Simulation summary

PET-MAD-S 1.6 (machine-learned potential) run on Mg5Rh4Pt (P4/mmm) finished: compression modulus = 114 GPa
DFT-r2SCAN run on V2Pd3 (I4/mmm) finished: density of states within about 0.2 eV of the Fermi energy = 0.929 states/eV per atom
DFT-PBEsol run on Hf2SSe3, point defect Sb(Se) (site 1 of 3) in a sheet, 1 in 18 finished: theoretical E_gap (HOMO-LUMO) = 0.000 eV
r2SCAN+SOC run on zircon-type TmCrO4 finished: theoretical bandgap = 0.00 eV
PET-OMat-S (machine-learned potential) run on YV2Pd9 (P4/mmm), point defect Ag(Pd) (site 2 of 4), 1 in 18 finished: ΔE_sub = 0.71 eV
PET-MAD-S 1.6 (machine-learned potential) run on Mg3La3Pt2Pd (P-62m) finished: elastic stiffness coefficient c44 = 32.22 GPa, ν (Hill average) = 0.324, polycrystalline longitudinal elastic wave velocity vl = 3.499 km/s, isotropic aggregate VS = 1.788 km/s, θD from elastic constants = 207.4 K
PET-OMAD-S (machine-learned potential) run on Cs2WBr6 (Fm-3m), (111) facet, 18.3 Å film finished: surface formation energy = 0.07 J/m²
DFT-r2SCAN run on MnRh3Pt (P21/m), (010) surface, 3.8 Å film (remark: not the ground state; doubtful) finished: WF = 4.84 eV
DFT-r2SCAN run on RuB (P63/mmc), (10-10) facet, 9.8 Å film finished: density of states within about 0.2 eV of the Fermi energy = 0.355 states/eV per atom
DFT-r2SCAN run on Fe2Co2Ni (I4mm) finished: density of states within about 0.2 eV of the Fermi energy = 0.814 states/eV per atom, spin polarization ratio near the Fermi energy = -69.05 %, maximum local spin moment = 2.908 μ_B
DFT-r2SCAN run on SrHfIr2Al (I-4m2), (100) facet, 8.5 Å film finished: density of states within about 0.2 eV of the Fermi energy = 0.506 states/eV per atom
DFT-PBEsol run on PtGeTe (P213), neutral Te vacancy, 24-atom cell, from the pure elements finished: ΔEf = 2.55 eV